Computed values

- PbH₃BrClF (space group Pnma): HSE06+D3(BJ) calculated VBM–CBM gap 4.09 eV